Computed values

compound  symmetry  case  method  remark  result  lab value
Al1 Ga3 P4  #121  gallium monovacancy (V_{Ga}), Wyckoff 4d, x = 0, y = 0.5, z = 0.25  r²SCAN with HSE06 band edges  -  (3+/+) defect level above the top of the valence band 0.47 eV; (3+/+) defect level below the bottom of the conduction band 1.82 eV; (+/2−) defect level above the top of the valence band 1.00 eV; (+/2−) defect level below the bottom of the conduction band 1.29 eV; (2−/3−) defect level above the top of the valence band 1.55 eV; (2−/3−) defect level below the bottom of the conduction band 0.74 eV  -
rock-salt aluminum nitride (110) surface  -  terminated by AlN over AlN, from the bulk band edges  r2SCAN  -  electron affinity (EA) 0.0 eV  AlN (wurtzite, P63mc): electron affinity 1.9 eV (298 K)
tetragonal LaVO4  I41/amd  Cr on V's site  r²SCAN with HSE06 band edges  Its formation energy is below zero at every Fermi level, so either the crystal takes up this defect in bulk, or a competing phase that would limit it isn't listed  unpaired electron count at charge +1 0.00; unpaired electron count at charge 0 1; unpaired electron count at charge -1 2  -
hexagonal-diamond germanium  -  germanium self-interstitial (Ge_{i}), at the chemical potential limit most favorable to the defect  r²SCAN with HSE06 band edges  -  formation energy E_f of the defect with charge +2 for a Fermi level at the top of the valence band 3.45 eV; formation energy E_f of the defect with charge +1 for a Fermi level at the top of the valence band 3.73 eV; formation energy E_f of the defect with charge -1 for a Fermi level at the top of the valence band 4.16 eV  -
Mo1 O7 Y3 (001) surface  #20  terminated by 2 O over YMo, from the bulk band edges  r²SCAN+U  -  ionisation energy 4.9 eV  -
Mg2HgCdS4  I-42m  neutral Cd vacancy, Cd-rich  r2SCAN  -  formation energy E_f 4.0 eV  -
RbNbO3  P-1  (01-1) surface, ending in half a plane of Rb over O  r2SCAN  -  surface relaxation Δz of the outer Rb atoms (relative to the slab center, outward positive) -0.06 Å  -
Ba2 Cu1 Ni1 P2  #187  -  r2SCAN  -  shortest Cu–P distance 2.35 Å; shortest Ni–P distance 2.35 Å; shortest Ba–Ni distance 3.30 Å  -
Sr2Mo0.5Ru0.5O4  Immm  random alloy  r²SCAN+U  One of its two starts of the spins gave no result, and may have been far lower, so its energies are only upper limits  ΔE_mix -5.0 meV atom⁻¹; Ω (regular solution model) -0.139 eV per shared site; total spin moment per atom 0.16 μB/atom; mass density 5.74 g/cm3; (V − V_Vegard)/V_Vegard -0.3 %  -
Hg2 P2 Se6  #15  selenium-site oxygen (O_{Se}), 8f site at (0.21, 0.11, 0.16)  r²SCAN+rVV10 with HSE06 band edges  -  (0/2−) defect level above the top of the valence band 1.73 eV; (0/2−) defect level below the bottom of the conduction band 0.16 eV  -
strontium metavanadate (100) surface  #15  terminated by half a layer of O over O, V, half a layer of O and Sr, from the bulk band edges  HSE06  -  electron affinity (EA) 4.8 eV  -
V3GeN  Cmcm  (001) surface, ending in VGe over V  r2SCAN  -  electron work function 4.2 eV  -
Br2 Cl1 In1 Pb1  #63  -  r²SCAN+rVV10  -  volume 32 Å^3/atom  -
ilmenite-type CuVO3  #148  vanadium self-interstitial  r²SCAN with HSE06 band edges  further charges may be stable  (5+/4+) defect level above the top of the valence band 0.44 eV; (5+/4+) defect level below the bottom of the conduction band 1.01 eV; (4+/3+) defect level above the top of the valence band 0.83 eV; (4+/3+) defect level below the bottom of the conduction band 0.62 eV; (3+/2+) defect level above the top of the valence band 0.93 eV; (3+/2+) defect level below the bottom of the conduction band 0.52 eV  -
Cs3 Dy1 S6 Tb2  #12  dysprosium antisite on the terbium site (Dy_{Tb}), at the chemical potential limit most favorable to the defect  r²SCAN+rVV10 with HSE06 band edges  -  formation energy with the Fermi level at midgap 0.01 eV  -
sulvanite Cu3VS4  -  interstitial hydrogen atom (H_{i})  r²SCAN with HSE06 band edges  -  ZPL of the conduction-band-to-defect transition (initial charge state +1) 1.14 eV; Franck-Condon shift dFC for capture of an electron by a center of charge +1 0.15 eV; mean phonon energy Eph for capture of an electron by the +1 charge state 59 meV; classical energy barrier to non-radiative electron capture by the defect in charge state +1 1.67 eV; peak photon energy emitted if electron capture by the +1 charge state is radiative 0.99 eV; spectral width of the emission at T = 300 K (e⁻ capture, initial q = +1) 0.24 eV  -